Computed values

ordered In0.5Ga0.5Se [R3m], light: sun, lifetime: 1, gap: HSE06, bands: semilocal | HSE06, with r²SCAN's spin-orbit correction | calculated bandgap of the PV cell absorber 1.24 eV
Pb5SnO8 [P2/m], light: 450, lifetime: 1, gap: HSE06, bands: semilocal | HSE06, with r²SCAN's spin-orbit correction | calculated bandgap of the PV cell absorber 2.38 eV
Sr4Sb2Te [I-42d], light: 638, lifetime: 1, gap: HSE06, bands: semilocal, shift: -0.15 | HSE06, with r²SCAN's spin-orbit correction and a shift set by hand (remark: with an input set by hand) | calculated bandgap of the PV cell absorber 1.64 eV
wurtzite-stannite copper magnesium tin sulfide | HSE06, with r²SCAN's spin-orbit correction | calculated bandgap of the PV cell absorber 1.56 eV; vs experimental value: Cu2MgSnS4 (I-42m): band gap = 1.6 eV
Ba2Sr2BiSbTe [P212121], light: sun, lifetime: 1, gap: HSE06, bands: semilocal | HSE06, with r²SCAN's spin-orbit correction | calculated bandgap of the PV cell absorber 1.39 eV
ordered In0.125Ga0.875As [F-43m] | HSE06, with r²SCAN's spin-orbit correction | calculated bandgap of the PV cell absorber 0.90 eV
TaOI2Br [C2/m] | HSE06, with r²SCAN's spin-orbit correction | calculated bandgap of the PV cell absorber 1.89 eV
lithium indium telluride [Pna21], light: 520, lifetime: 1, gap: HSE06, bands: semilocal | HSE06, with r²SCAN's spin-orbit correction | calculated bandgap of the PV cell absorber 2.08 eV; vs experimental value: LiInTe2 (chalcopyrite, I-42d): band gap = 1.46 eV